formula	space group	system	theory	remark	result
Sr3NbTi2O9	Cmmm	neutral O vacancy (site 2 of 4), 30-atom cell	DFT (r2SCAN)	-	average DOS within approximately ±0.4 eV of the Fermi level 0.281 states/eV per atom
RuBaO4F	C2/m, No. 12	-	LC-ωPBE	doubtful	computed maximum bandgap in the neighbourhood of the Fermi energy 7.102 eV; computed gap between the highest occupied and lowest unoccupied levels 7.102 eV
(10-10) CuNi2Co2 surface	P-3m1, No. 164	4.3 Å thick layer	hybrid DFT (HSE06)	-	average DOS within approximately ±0.2 eV of the Fermi level 0.229 states/eV per atom; spin polarization near the Fermi level 26.98 %; largest single-site spin moment (m_max) 2.101 Bohr magnetons
Sn2GeS2Se4	C2/m, No. 12	bismuth on the tin site (Bi_Sn), 1/6 substitution	vdW-DF2	-	computed gap between the highest occupied and lowest unoccupied levels 0.000 eV